DFT results

Calculations on tantalum monoboride (TaB) (#63) with r2SCAN yield a mean CLTE (100 K) of 2.1 ×10⁻⁶ K⁻¹, a mean CLTE (200 K) of 3.8 ×10⁻⁶ K⁻¹, a mean CLTE (300 K) of 4.9 ×10⁻⁶ K⁻¹, a mean CLTE (400 K) of 5.5 ×10⁻⁶ K⁻¹, a mean CLTE (500 K) of 5.8 ×10⁻⁶ K⁻¹ and a mean CLTE (700 K) of 6.2 ×10⁻⁶ K⁻¹.

When YB4 (P4/mbm) is measured, the linear thermal expansion coefficient is 7.68 10⁻⁶/K (293 to 1273 K). Calculations on YB4 (P4/mbm) with r2SCAN yield a mean CLTE (100 K) of 2.2 ×10⁻⁶ K⁻¹, a mean CLTE (200 K) of 4.1 ×10⁻⁶ K⁻¹, a mean CLTE (300 K) of 5.5 ×10⁻⁶ K⁻¹, a mean CLTE (400 K) of 6.5 ×10⁻⁶ K⁻¹, a mean CLTE (500 K) of 7.2 ×10⁻⁶ K⁻¹ and a mean CLTE (700 K) of 8.0 ×10⁻⁶ K⁻¹.

With r²SCAN+U, we obtain for La7Mo7O30 (R-3) a mean CLTE (100 K) of 4.8 ×10⁻⁶ K⁻¹, a mean CLTE (200 K) of 7.2 ×10⁻⁶ K⁻¹, a mean CLTE (300 K) of 8.2 ×10⁻⁶ K⁻¹, a mean CLTE (400 K) of 8.7 ×10⁻⁶ K⁻¹, a mean CLTE (500 K) of 9.0 ×10⁻⁶ K⁻¹ and a mean CLTE (700 K) of 9.2 ×10⁻⁶ K⁻¹.

With r2SCAN, we obtain for Heusler Ru2MnGa a mean CLTE (1000 K) of 10.3 ×10⁻⁶ K⁻¹ and a mean CLTE (1300 K) of 10.6 ×10⁻⁶ K⁻¹.